Within r²SCAN, rhombohedral Cr<sub>7</sub>Mo (R-3m, no. 166) is found to have a net spin moment of 0.00 μB/atom.
ilmenite-type zinc tin trioxide was studied in r²SCAN, where its crystal density equals 6.76 g/cc, its energy above the convex hull of competing phases equals 55 meV per atom and its cohesive energy equals 4.37 eV per atom.
Within r²SCAN, cubic Cu<sub>12</sub>O<sub>4</sub>SZr<sub>12</sub> (F-43m, no. 216) (spin-unpolarized) is found to have a crystal density of 7.58 g/cc, a cohesive energy of 5.38 eV per atom and a density of states at the Fermi level of 0.815 per eV per atom.
Within r²SCAN, cubic Cu<sub>7</sub>F<sub>48</sub>LiSb<sub>8</sub> (Fm-3m, no. 225) is found to have a volume of 16.3 Å3/atom.
Within r²SCAN, orthorhombic RhScZn (Pnma, no. 62) is found to have a computed band gap E<sub>g</sub> of 0.00 eV.
Within r²SCAN, orthorhombic FeSiTc<sub>2</sub> (Pmn2<sub>1</sub>, no. 31) is found to have a volume of 13.0 Å3/atom.
Within r²SCAN, orthorhombic Au<sub>5</sub>BiPd<sub>6</sub> (Immm, no. 71) is found to have a B<sub>0</sub> of 154 GPa.
LiBC4N4 (P-43m) was studied in GGA-PBEsol, where its ΔE<sub>f</sub> equals 0.05 eV per atom.
cubic Bi<sub>12</sub>O<sub>20</sub>Sn (I23, no. 197) was studied in r²SCAN, where its B<sub>0</sub> equals 60 GPa.
Within HSE, orthorhombic BaO<sub>5</sub>Sn<sub>2</sub> (Pnma, no. 62) is found to have a net spin moment of 0.00 μB/atom.
The (110) surface of W2Tc3Al (P4/mmm) was studied in r²SCAN, where its work function φ equals 4.86 eV.
Ga35CrN36 (Cm) was studied in r²SCAN, where its shear elastic modulus equals 93 GPa and its Young's modulus equals 242 GPa.
monoclinic Cu<sub>3</sub>NaSb<sub>2</sub> (C2/m, no. 12) was studied in r²SCAN, where its crystal density equals 6.28 g/cc, its energy above the convex hull of competing phases equals 41 meV per atom, its cohesive energy equals 3.09 eV per atom and its density of states at the Fermi level equals 0.28 per eV per atom.
triclinic ordered Rb<sub>0.75</sub>K<sub>0.25</sub>NbP<sub>2</sub>O<sub>8</sub> (P-1, no. 2) was studied in HSE, where its volume equals 16.2 Å3/atom.
Within r²SCAN, NaBa3VO6 (R-3c) is found to have an energy of the self-trapped electron level below the conduction band edge of 1.32 eV and an E<sub>ST</sub> (electron) of 0.53 eV.
SnO (Fm-3m) (no spin) was studied in r²SCAN, where its crystal density equals 6.84 g/cc, its cohesive energy equals 3.79 eV per atom and its density of states at the Fermi level equals 0.023 per eV per atom. Experiment gives SnO (P4/nmm) a cohesive energy of 833 kJ/mol (heats of formation). Experiment gives SnO (tP4, P4/nmm) a density of 6.45 g/cm³.